Simulation summary

With r²SCAN ΔSCF on r²SCAN+rVV10 geometries, we obtain for a surface Hf atom (bonded to 6 O, and to O and C of the adsorbate; 1.6 Å below the adsorbate-free surface's top heavy atom) beside intact adsorbed CO2 on OH-terminated m-HfO$_{2}$($\bar{1}$11) (terminal OH: 2.3 nm⁻², bridging OH: 2.3 nm⁻²) (areal coverage of 0.76 per square nanometer) (remark: its lab check passed, but had no case like this; its calibration, in a metal, may not carry over; at best metastable, as a reacted form is lower; less sure for a transition metal in a compound) a binding energy E$_{b}$ of the hafnium 4f7/2 level with respect to the vacuum level of the surface without adsorbates (calibrated to one measured line) of 21.67 eV. With HSE06 ΔSCF on r²SCAN+rVV10 geometries, we obtain for a Hf atom (bonded to 4 O, and to 2 O of the surface) of intact adsorbed Hf(OMe)4 on α-cristobalite SiO$_{2}$(101) surface with 4.9 single silanol groups per nm² (areal coverage of 0.61 per square nanometer) (remark: its lab check passed, but had no case like this; its calibration, in a metal, may not carry over; less sure for a transition metal in a compound) a binding energy E$_{b}$ of the hafnium 4f7/2 level with respect to the vacuum level of the surface without adsorbates (calibrated to one measured line) of 21.73 eV. Calculations on a Hf atom (bonded to 4 O, and to 2 Cu of the surface) of intact adsorbed Hf(OMe)4 on bare (111)-oriented copper surface (areal coverage of 1.14 per square nanometer) with RPBE ΔSCF on r²SCAN+rVV10 geometries (remark: its lab check passed, but had no case like this; its calibration, in a metal, may not carry over; less sure for a transition metal in a compound) yield an E$_{B}$(Hf 4f7/2) (E$_{F}$ = 0, calibrated to one experimental line) of 15.71 eV. With PBEsol ΔSCF on r²SCAN+rVV10 geometries, we obtain for a Hf atom (in Cl3Hf; bonded to 3 Cl, and to 4 N of the surface) of the adsorbed product of the step N-H* + HfCl4 → N-HfCl3* + HCl on β-Si$_{3}$N$_{4}$ (0001) facet functionalized with NH$_{2}$ at 6.0/nm² and NH at 6.0/nm² (areal coverage of 0.67 per square nanometer) (remark: its lab check passed, but had no case like this; its calibration, in a metal, may not carry over; the product may have lower forms; less sure, as electrons probably drifted into a level that the hole pulls down; less sure for a transition metal in a compound) a binding energy E$_{b}$ of the hafnium 4f7/2 level with respect to the vacuum level of the surface without adsorbates (calibrated to one measured line) of 19.96 eV. Calculations on a Hf atom (bonded to 4 Br, and to O and 2 Ru of the surface) of intact adsorbed HfBr4 on O-precovered Ru(0001) (0.25 ML, hcp sites, 2×2) (areal coverage of 0.99 per square nanometer) with PBEsol ΔSCF on r²SCAN+rVV10 geometries (remark: its lab check passed, but had no case like this; partly dissociated, with a bond stretched by over 18%; its calibration, in a metal, may not carry over; a bond of the surface opens; less sure for a transition metal in a compound) yield an E$_{B}$(Hf 4f7/2) (E$_{F}$ = 0, calibrated to one experimental line) of 15.52 eV. With PBEsol ΔSCF on r²SCAN+rVV10 geometries, we obtain for a Hf atom (bonded to H and 4 Br) of intact adsorbed HfBr4 on hydrogen-passivated Si$_{0.5}$Ge$_{0.5}$(100)-2×1 surface (one H on each dimer atom) (areal coverage of 0.82 per square nanometer) (remark: its lab check passed, but had no case like this; one random arrangement of the alloy; its calibration, in a metal, may not carry over; less sure, as electrons probably drifted into a level that the hole pulls down; less sure for a transition metal in a compound) a binding energy E$_{b}$ of the hafnium 4f7/2 level with respect to the vacuum level of the surface without adsorbates (calibrated to one measured line) of 21.70 eV. Calculations on a Hf atom (bonded to 3 N and C, and to Ru and Al of the surface) of intact adsorbed HfCp(NMe2)3 on bare RuAl(110) (coverage 1.00 per nm²) with r²SCAN ΔSCF on r²SCAN+rVV10 geometries (remark: its lab check passed, but had no case like this; partly dissociated, with a bond stretched by over 18%; its calibration, in a metal, may not carry over; at best metastable, as a reacted form is lower; less sure for a transition metal in a compound) yield an E$_{B}$(Hf 4f7/2) (E$_{F}$ = 0, calibrated to one experimental line) of 14.92 eV. Calculations on a Hf atom (in Cl3Hf; bonded to 3 Cl, and to 2 O of the surface) of the adsorbed product of the step O-H* + HfCl4 → O-HfCl3* + HCl on amorphous InGaZnO4 with 6.9 OH per nm² (coverage 0.86 per nm²) with r²SCAN ΔSCF on r²SCAN+rVV10 geometries (remark: its lab check passed, but had no case like this; one small patch, and a learned potential made the glass; the surface is metastable, as it has a lower form; its calibration, in a metal, may not carry over; the product may have lower forms; less sure for a transition metal in a compound) yield a binding energy E$_{b}$ of the hafnium 4f7/2 level with respect to the vacuum level of the surface without adsorbates (calibrated to one measured line) of 22.02 eV. With HSE06 ΔSCF on r²SCAN+rVV10 geometries, we obtain for a Hf atom (bonded to 4 O, and to O of the surface) of intact adsorbed Hf(OMe)4 on Si(100)-(2×1), with one OH and one H on each dimer, and every OH on the same side of the row (coverage 0.85 per nm²) (remark: its lab check passed, but had no case like this; its calibration, in a metal, may not carry over; less sure for a transition metal in a compound) a binding energy E$_{b}$ of the hafnium 4f7/2 level with respect to the vacuum level of the surface without adsorbates (calibrated to one measured line) of 20.99 eV. Calculations on a Hf atom (in C6H18HfN3; bonded to 3 N, and to 2 Ge of the surface) of the adsorbed product of the step Hf(NMe2)4 → Hf(NMe2)3* + NMe2* on bare Ge(100), with buckled dimers (p(2×2)) (coverage 0.78 per nm²) with HSE06 ΔSCF on r²SCAN+rVV10 geometries (remark: its lab check passed, but had no case like this; its calibration, in a metal, may not carry over; the product may have lower forms; less sure, as electrons probably drifted into a level that the hole pulls down; less sure for a transition metal in a compound) yield a binding energy E$_{b}$ of the hafnium 4f7/2 level with respect to the vacuum level of the surface without adsorbates (calibrated to one measured line) of 20.63 eV. With HSE06 ΔSCF on r²SCAN+rVV10 geometries, we obtain for a Hf atom (in Cl3Hf; bonded to 3 Cl, and to 2 O of the surface) of the adsorbed product of the step O-H* + HfCl4 → O-HfCl3* + HCl on hydroxylated bixbyite Y$_{2}$O$_{3}$(111) substrate with 3.1 × 10¹⁴ bridging OH groups/cm² (areal coverage of 0.52 per square nanometer) (remark: its lab check passed, but had no case like this; its calibration, in a metal, may not carry over; the product may have lower forms; less sure for a transition metal in a compound) a binding energy E$_{b}$ of the hafnium 4f7/2 level with respect to the vacuum level of the surface without adsorbates (calibrated to one measured line) of 20.33 eV.